Calculated properties

crystal	functional	remark	result
LuB2 on ZnO(0001)	r2SCAN with HSE06 band edges	this method failed its lab check	electron Schottky barrier -0.56 eV; hole Schottky barrier 3.06 eV
P-4m2 InGaAs2(100) [zincblende (110)] on F-43m CdSe(110)	r2SCAN+rVV10	-	work of separation (WoS) 1.17 J/m^2; distance between the closest film and substrate atoms 2.49 Å; interfacial dipole step Δ_dip -0.03 eV
a-La0.9Be0.1O0.88N0.38–GaN interface	r2SCAN with hybrid band edges	a learned potential made the glass; this method failed a lab check: barrier for electrons	conduction band offset (La0.9Be0.1O0.88N0.38 relative to GaN) 0.922 eV
a-Sr0.6Ti0.4O1.4–GaN interface	r2SCAN with hybrid band edges	a learned potential made the glass	valence band offset (GaN relative to Sr0.6Ti0.4O1.4) 0.871 eV